Calculated properties

4H-SiC (space group P63mc), C on Si's site next to interstitial C, 4H polytype, charge -1, spin 1/2, on the quasi-cubic site of Si, about Cs symmetry, nucleus: Si with 4 C at 1.83 to 1.89 Å, 2.67 Å from the atom with the most spin, mean of 2 alike by hybrid DFT (HSE06) (remark: the isotropic part lacks core polarization) → ²⁹Si HFC Axx (principal value of smallest magnitude) -54.9 MHz, ²⁹Si A-tensor principal component of second-largest magnitude -55.6 MHz, ²⁹Si HF tensor principal value Aii (largest in magnitude) -67.5 MHz